Computed values

PBE run on Cr₃HC₂O₂ (P6̄m2) finished: ρ_calc = 5.44 g/cm³, cohesive energy of the solid = 5.27 eV/atom, N(E_F) = 0.14 per eV per atom
r²SCAN run on Sr₂MnOsO₆ (P4/m) finished: ρ_calc = 7.18 g/cm³, ΔE vs. competing phases = 9 meV per atom, cohesive energy of the solid = 5.51 eV/atom, N(E_F) = 0.11 per eV per atom